First-principles data

Calculations on the (112̄0) surface plane of Ga₄AlAs₄Sb (R3m, rhombohedral) (8.1 Å thick) with r²SCAN yield a surface energy σ of 0.6 J m-2.

With r2SCAN-L, we obtain for the (100) surface plane of CaRuGa₂ (Pnma, orthorhombic) (11.0 Å thick) (remark: doubtful: it includes the strain energy of another functional's geometry) a surface energy σ of 1.3 J m-2.

Calculations on the (110) surface plane of TiGeO₄ (C2/m, monoclinic) (3.5 Å thick) with PBEsol+U (remark: doubtful: it includes the strain energy of another functional's geometry) yield a surface energy σ of 0.7 J m-2.

With HSE06, we obtain for the (110) surface plane of elpasolite K₂NaCrF₆ (5.8 Å thick) a surface energy σ of 0.5 J m-2.

Calculations on the (100) surface plane of PdAu₃In₂ (C2/m, monoclinic) (17.8 Å thick) with r²SCAN (remark: doubtful: it includes the strain energy of another functional's geometry) yield a surface energy σ of 0.9 J m-2.

With r²SCAN, we obtain for the (100) surface plane of Hf₂Al (I4/mcm, tetragonal) (6.8 Å thick) a surface energy σ of 2.2 J m-2.

With HSE06, we obtain for the (110) surface plane of Mn₂Au₃Al (P4mm, tetragonal) (9.5 Å thick) (remark: doubtful: it includes the strain energy of another functional's geometry) a surface energy σ of 0.8 J m-2.

Calculations on the (110) surface plane of NiAs-type IrSn (10.4 Å thick) with r2SCAN+rVV10 (remark: doubtful: it includes the strain energy of another functional's geometry) yield a surface energy σ of 1.6 J m-2.

Calculations on the (100) surface plane of SrIrNiSb₂ (P4/nmm, tetragonal) (9.1 Å thick) with HSE06 (remark: doubtful: it includes the strain energy of another functional's geometry) yield a surface energy σ of 0.9 J m-2.

Calculations on the (010) surface plane of MgCdS₂ (Pmmn, orthorhombic) (7.9 Å thick) with HSE06 yield a surface energy σ of 0.4 J m-2.

Calculations on the (0001) surface plane of HfGe₂ (P6₂22, hexagonal) (7.0 Å thick) with LDA (remark: doubtful: it includes the strain energy of another functional's geometry) yield a surface energy σ of 1.8 J m-2.

With HSE06, we obtain for the (100) surface plane of MnNiCu₂ (I4/mmm, tetragonal) (7.0 Å thick) (remark: doubtful: it includes the strain energy of another functional's geometry) a surface energy σ of 1.5 J m-2.

Calculations on the (112̄0) surface plane of YNi₂Ga (R3̄m, rhombohedral) (12.3 Å thick) with rev-vdW-DF2 (remark: doubtful: it includes the strain energy of another functional's geometry) yield a surface energy σ of 1.7 J m-2.

With r²SCAN, we obtain for the (110) surface plane of In₂S₃ (Imm2, orthorhombic) (11.2 Å thick) a surface energy σ of 0.4 J m-2.

Calculations on the (010) surface plane of TaNbAsP (Cm, monoclinic) (8.4 Å thick) with PBEsol yield a surface energy σ of 2.8 J m-2.

With PBEsol, we obtain for the (001) surface of ScPdIn2 (Cmcm) (3.6 Å film) a surface energy σ of 1.4 J m-2.